crystal & system & method & remark & result \\
\hline
bare Cu(111) & reaction SiMe3Cl → C3H8ClSi* + H* (by C-H scission; SiMe3Cl = chlorotrimethylsilane), 0.88 nm² cell, gas at 10 Pa & transition-state theory on rev-vdW-DF2//r2SCAN+rVV10 & this method missed its lab check on sticking probabilities & Arrhenius activation energy of the reaction from the adsorbed state at 250 °C 1.30 eV; log10 of the rate constant from the adsorbed state in s⁻¹ at 250 °C -0.5; common logarithm of the rate coefficient for the reverse process (per second) at 250 °C 5.5; log10 of the reactive sticking coefficient at 250 °C -12.9 \\
bare W(110) & reaction Ta(NMe2)5 → Ta(NMe2)4* + NMe2* (Ta(NMe2)5 = pentakis(dimethylamido)tantalum) at a full inhibitor layer of bis(dimethylamino)dimethylsilane (bound by SiMe2(NMe2)2 → SiC4H12N* + C2H6N*; 1.3 per nm²), less one molecule per cell,, 1.48 nm² cell, gas at 10 Pa & transition-state theory on rev-vdW-DF2//r2SCAN+rVV10 & not checked against measurements; its electronic state is in doubt; with estimated vibrations & Arrhenius activation energy of the reaction from the adsorbed state at 250 °C 0.98 eV; log10 of the rate constant from the adsorbed state in s⁻¹ at 250 °C 0.2 \\
amorphous HfO2 with 6.7 OH per nm² & reaction OH* + Hacac → acac* + H2O (Hacac = acetylacetone (enol)), 1.19 nm² cell, gas at 10 Pa & transition-state theory on optB88-vdW//r2SCAN+rVV10 & r2SCAN+rVV10 missed its lab check on sticking probabilities; one patch of a glass that a learned potential made & Arrhenius activation energy of the reaction from the adsorbed state at 250 °C 0.41 eV; log10 of the rate constant from the adsorbed state in s⁻¹ at 250 °C 8.9; common logarithm of the rate coefficient for the reverse process (per second) at 250 °C 10.6; log10 of the reactive sticking coefficient at 250 °C 0.0 \\
amorphous Al$_{2}$O$_{3}$ surface with an OH density of 7.2 nm⁻² & reaction O-H* + MoO2Cl2 → O-MoO2Cl* + HCl at a full inhibitor layer of butyltrihydroxysilane (bound by Si(nBu)(OH)3 + OH* → SiC4H11O3* + H2O; 3.6 per nm²), less one molecule per cell,, cell footprint 1.11 nm², gas pressure set to 10 Pa & transition-state theory on r2SCAN+rVV10 & not checked against measurements; an unconfirmed saddle; one patch of a glass that a learned potential made; the slab has a lower form; with estimated vibrations & Arrhenius activation energy of the reaction from the adsorbed state at 400 °C 0.09 eV; log₁₀ of the Arrhenius prefactor for the surface reaction starting from the adsorbed state, in s⁻¹, at 400 °C 13.2; log10 of the rate constant from the adsorbed state in s⁻¹ at 400 °C 12.5; common logarithm of the rate coefficient for the reverse process (per second) at 400 °C 12.3; log10 of the reactive sticking coefficient at 400 °C 0.0 \\
clean Mo(110) & reaction [C4H10N]* + MoCl5 → Cl* + [C4H10N]MoCl4* at a full inhibitor layer of butylamine (bound by BuNH2 → C4H10N* + ½ H2; 5.9 per nm²), less one molecule per cell,, cell footprint 1.54 nm², gas pressure set to 10 Pa & transition-state theory on optB88-vdW//r2SCAN+rVV10 & not checked against measurements; from a constrained structure, not a true saddle; the adsorbed precursor is ionized, so this holds only at about one per cell; the top may be a constrained point on the way into the layer; with estimated vibrations & Arrhenius activation energy of the reaction from the adsorbed state at 400 °C 0.64 eV; log10 of the rate constant from the adsorbed state in s⁻¹ at 400 °C 7.3 \\
methylated amorphous SiO2 (a model of SiOCH), with 2.8 Si-CH3 and 1.4 OH per nm² & reaction OH* + Hacac → acac* + H2O (Hacac = acetylacetone (enol)), 1.45 nm² cell, gas at 10 Pa & transition-state theory on ωB97M-V//r2SCAN+rVV10 & r2SCAN+rVV10 missed its lab check on sticking probabilities; a higher saddle may lie on the way; a lower path may exist; one patch of a glass that a learned potential made; the slab may have a lower form & Arrhenius activation energy of the reaction from the adsorbed state at 250 °C 1.28 eV; log10 of the rate constant from the adsorbed state in s⁻¹ at 250 °C -0.2; common logarithm of the rate coefficient for the reverse process (per second) at 250 °C 7.9; log10 of the reactive sticking coefficient at 250 °C -10.5 \\
clean (100)-oriented TiN surface & reaction Si(nPr)Cl3 → SiC3H7Cl2* + Cl* (Si(nPr)Cl3 = trichloro(propyl)silane), cell footprint 1.16 nm², gas pressure set to 10 Pa & transition-state theory on rev-vdW-DF2//r2SCAN+rVV10 & this method missed its lab check on sticking probabilities; its electronic state is in doubt; with estimated vibrations & Arrhenius activation energy of the reaction from the adsorbed state at 250 °C 1.24 eV; log10 of the rate constant from the adsorbed state in s⁻¹ at 250 °C 1.1; common logarithm of the rate coefficient for the reverse process (per second) at 250 °C -5.4; log10 of the reactive sticking coefficient at 250 °C -3.0 \\
bare (010) surface plane of NiSi (Pnma indexing, shortest cell edge along b) & reaction Ru(tmm)(CO)3 → Ru(tmm)(CO)2* + CO* (Ru(tmm)(CO)3 = tricarbonyl(trimethylenemethane)ruthenium) at a full inhibitor layer of aniline (bound by aniline → C6H6N* + H*; 2.7 per nm²), less one molecule per cell,, cell footprint 1.13 nm², gas pressure set to 10 Pa & transition-state theory on rev-vdW-DF2//r2SCAN+rVV10 & not checked against measurements; from a constrained structure, not a true saddle; other bonds change too; the slab has a lower form; the top may be a constrained point on the way into the layer; with estimated vibrations & Arrhenius activation energy of the reaction from the adsorbed state at 250 °C 0.92 eV; log10 of the rate constant from the adsorbed state in s⁻¹ at 250 °C 2.4; common logarithm of the rate coefficient for the reverse process (per second) at 250 °C 0.4; log10 of the gross forward rate per site in s⁻¹ at 250 °C, not corrected for the reverse reaction -4.5 \\
amorphous Si$_{3}$N$_{4}$ film surface with NH$_{2}$ and NH site densities of 4.3 and 4.3 nm⁻², respectively & reaction N-H* + Hf(NMe2)4 → N-Hf(NMe2)3* + HNMe2 (Hf(NMe2)4 = tetrakis(dimethylamido)hafnium) at a full inhibitor layer of methanesulfonic acid (bound by MeSO3H + NH2* → CH3SO3* + NH3; 3.4 per nm²), less one molecule per cell,, cell footprint 1.16 nm², gas pressure set to 10 Pa & transition-state theory on optB88-vdW//r2SCAN+rVV10 & not checked against measurements; its edge-sharing tetrahedra may be unusually reactive; one patch of a glass that a learned potential made; the slab has a lower form; with estimated vibrations & Arrhenius activation energy of the reaction from the adsorbed state at 250 °C 1.39 eV; log10 of the rate constant from the adsorbed state in s⁻¹ at 250 °C -0.3; common logarithm of the rate coefficient for the reverse process (per second) at 250 °C 9.2; log10 of the reactive sticking coefficient at 250 °C -14.2 \\
Si(100)-(2×1), with one H on each dimer atom & reaction Si-H* + B2H6 → Si-B2H5* + H2, 1.18 nm² cell, gas at 10 Pa & transition-state theory on HSE06-D3(BJ)//r2SCAN+rVV10 & r2SCAN+rVV10 missed its lab check on sticking probabilities; a lower path may exist; other bonds change too & Arrhenius activation energy of the reaction from the adsorbed state at 250 °C 1.35 eV; log10 of the rate constant from the adsorbed state in s⁻¹ at 250 °C -0.5; common logarithm of the rate coefficient for the reverse process (per second) at 250 °C 11.9; log10 of the reactive sticking coefficient at 250 °C -13.4 \\
clean Ru(0001) & reaction Ru(EtCp)2 → C14H17Ru* + H* (by C-H scission; Ru(EtCp)2 = bis(ethylcyclopentadienyl)ruthenium) at a full inhibitor layer of HCOOH (bound by HCOOH → CHO2* + ½ H2; 7.6 per nm²), cell footprint 1.57 nm², gas pressure set to 10 Pa & transition-state theory on rev-vdW-DF2//r2SCAN+rVV10 & not checked against measurements; from a constrained structure, not a true saddle; with estimated vibrations & Arrhenius activation energy of the reaction from the adsorbed state at 250 °C 3.08 eV; log10 of the rate constant from the adsorbed state in s⁻¹ at 250 °C -16.8; log10 of the reactive sticking coefficient at 250 °C -28.8 \\
amorphous Ta$_{2}$O$_{5}$ surface with an OH density of 4.7 nm⁻² & reaction O-H* + Ru(EtCp)2 → O-Ru(EtCp)* + EtCpH (Ru(EtCp)2 = bis(ethylcyclopentadienyl)ruthenium) at a full inhibitor layer of trimethoxy(propyl)silane (bound by Si(nPr)(OMe)3 + H* → SiC5H13O2* + CH4O; 1.6 per nm²), cell footprint 1.27 nm², gas pressure set to 10 Pa & transition-state theory on optB88-vdW//r2SCAN+rVV10 & not checked against measurements; an unconfirmed saddle; one patch of a glass that a learned potential made; the slab has a lower form; with estimated vibrations & Arrhenius activation energy of the reaction from the adsorbed state at 250 °C 1.69 eV; log10 of the rate constant from the adsorbed state in s⁻¹ at 250 °C -3.5; log10 of the reactive sticking coefficient at 250 °C -12.3 \\